Computed values

* α-cristobalite SiO2(101) with 4.9 single silanols per nm², etch step (*O)3Si(NH2) + H2O(g) → (*O)2Si(NH2)(OH) + *OH (H2O breaking the Si-O back bond), 1.63 nm² cell: r²SCAN+rVV10 product Si-O bond length (new bond) 1.61 Å, product O-H bond length (new bond) 0.97 Å